With harmonic transition-state theory on optB88-vdW//rev-vdW-DF2, we obtain for the reaction N2H4* → 2 NH2* on Mo(110) precovered with 1.1 PhEt per nm² (1.75 nm² cell, PhEt: ethylbenzene) (remark: the same calculation in rev-vdW-DF2 missed its lab check on clean surfaces' barriers) a log₁₀ of the forward rate constant kf (s⁻¹) at 200 °C of 11.5, a log₁₀ of the forward rate constant kf (s⁻¹) at 300 °C of 11.8, a log₁₀ of the forward rate constant kf (s⁻¹) at 400 °C of 12.1 and a log10(k_rev/s⁻¹) at 300 °C, per site at unit coverages of -13.3.
Calculations on the Langmuir–Hinshelwood step cyclo[CCCH2CH2CHCHCHCH2](a) + O(a) → cyclo[CCCH2CH2CCHCHCH2](a) + OH(a) over Rh(211) with harmonic transition-state theory on RPBE//rev-vdW-DF2 yield a log10 of the forward rate constant in s⁻¹ at 200 °C, per site at unit coverages of -7.7, a log10 of the forward rate constant in s⁻¹ at 300 °C, per site at unit coverages of -4.2, a log10 of the forward rate constant in s⁻¹ at 400 °C, per site at unit coverages of -1.7 and a log10(k_rev/s⁻¹) at 300 °C, per site at unit coverages of -0.4.
With harmonic transition-state theory on rev-vdW-DF2, we obtain for the bond scission of adsorbed RuH(PF2)2 that gives Ru(PF2)2* and H* on ruthenium (0001) (remark: this method missed its lab check on barriers; no saddle, as the path falls straight to the products) a log₁₀ of the forward rate constant kf (s⁻¹) at 200 °C of 13.0, a log₁₀ of the forward rate constant kf (s⁻¹) at 300 °C of 13.0, a log₁₀ of the forward rate constant kf (s⁻¹) at 400 °C of 13.0 and a log10(k_rev/s⁻¹) at 300 °C, per site at unit coverages of 11.7.
Calculations on the reaction IrO(Cp)* → Ir(Cp)* + O* on Ir(211) with harmonic transition-state theory on optB88-vdW//rev-vdW-DF2 (remark: the same calculation in rev-vdW-DF2 missed its lab check on barriers) yield a log₁₀ of the forward rate constant kf (s⁻¹) at 200 °C of 9.3, a log₁₀ of the forward rate constant kf (s⁻¹) at 300 °C of 9.9, a log₁₀ of the forward rate constant kf (s⁻¹) at 400 °C of 10.3 and a log10(k_rev/s⁻¹) at 300 °C, per site at unit coverages of 1.6.